Simulation summary

Q: What does HISS give for Co2Zn2Ge (P-3m1) (-2.4% uniaxial strain along [11-20])?
A: The minimum optical phonon frequency ω$_{min}$ at the Γ point (imaginary modes negative) is -106.8 cm^-1.

Task: estimate the DFT-PBEsol result for RuRh$_4$Ti$_5$ (P4/mmm, tetragonal).
Answer: minimum optical phonon frequency ω$_{min}$ at the Γ point (imaginary modes negative) 60.78 cm^-1

Q: What does SOGGA give for TaNbAsP (Pc) (+1.5% biaxial strain in the (010) plane)?
A: The minimum optical phonon frequency ω$_{min}$ at the Γ point (imaginary modes negative) is 115.2 cm^-1.

Task: estimate the PET-OMat-S (machine-learned potential) result for hexagonal MoP (+1% biaxial strain in the (11-20) plane).
Answer: minimum optical phonon frequency ω$_{min}$ at the Γ point (imaginary modes negative) 356.8 cm^-1

Task: estimate the DFT-r2SCAN result for ordered SrS$_{0.25}$Se$_{0.75}$ (P4/mmm, tetragonal).
Answer: minimum optical phonon frequency ω$_{min}$ at the Γ point (imaginary modes negative) 52.26 cm^-1

Q: What does DFT-r2SCAN give for MgCdSi2P4 (I-4) (+1.2% biaxial strain in the (001) plane)?
A: The minimum optical phonon frequency ω$_{min}$ at the Γ point (imaginary modes negative) is 92.70 cm^-1.

Task: estimate the PET-OMat-S (machine-learned potential) result for NiTa7 (P4/mmm) (on the lattice of TiTa7).
Answer: minimum optical phonon frequency ω$_{min}$ at the Γ point (imaginary modes negative) 89.39 cm^-1

Q: What does DFT-PBEsol give for Ta$_2$RuV$_2$N$_5$ (P3m1, trigonal)?
A: The minimum optical phonon frequency ω$_{min}$ at the Γ point (imaginary modes negative) is -174.7 cm^-1.

Task: estimate the rVV10 result for SnSTe (P$\bar{6}$m2, hexagonal).
Answer: minimum optical phonon frequency ω$_{min}$ at the Γ point (imaginary modes negative) -60.37 cm^-1

Q: What does PET-MAD-S 1.6+D3(BJ) (machine-learned potential) give for AgInCl4 (No. 82) (at 1.5 GPa)?
A: The minimum optical phonon frequency ω$_{min}$ at the Γ point (imaginary modes negative) is 39.00 cm^-1.

Task: estimate the DFT-r2SCAN result for Ti$_2$Fe$_3$P$_2$ (R3m, rhombohedral) (on the lattice of Ti2Ru3P2).
Answer: minimum optical phonon frequency ω$_{min}$ at the Γ point (imaginary modes negative) 146.8 cm^-1

Task: estimate the DFT-PBEsol result for BaMgO$_2$ (P4/nmm, tetragonal).
Answer: minimum optical phonon frequency ω$_{min}$ at the Γ point (imaginary modes negative) 80.16 cm^-1, average high-frequency dielectric constant 4.026, direction-averaged n(0) 2.006 and optical birefringence (extraordinary minus ordinary) 0.069

Q: What does DFT-r2SCAN give for WGe2 (I4/mmm) (+0.5% uniaxial strain along [110])?
A: The minimum optical phonon frequency ω$_{min}$ at the Γ point (imaginary modes negative) is 162.7 cm^-1.

Q: What does DFT-r2SCAN give for BaMn$_2$Sb$_2$ (I4/mmm, tetragonal) (+2% uniaxial strain along [100]) (remark: not the ground state; doubtful)?
A: The minimum optical phonon frequency ω$_{min}$ at the Γ point (imaginary modes negative) is 65.87 cm^-1.

Task: estimate the DFT-r2SCAN result for ZnReO$_3$ (R$\bar{3}$, rhombohedral) (on the lattice of ZnMnO3).
Answer: minimum optical phonon frequency ω$_{min}$ at the Γ point (imaginary modes negative) 94.18 cm^-1

Task: estimate the DFT-r2SCAN result for Yb$_6$NbO$_{12}$ (R$\bar{3}$, rhombohedral) (on the lattice of Y6NbO12).
Answer: minimum optical phonon frequency ω$_{min}$ at the Γ point (imaginary modes negative) 85.77 cm^-1